Calculated properties

At the r2SCAN+D3(BJ) level, Sr4O2I3Br (Cm) (remark: doubtful: it includes the strain energy of another functional's geometry) shows a mixing enthalpy with respect to Ibam Sr2OI2 and Ibam Sr2OBr2 of 7.639 meV per atom.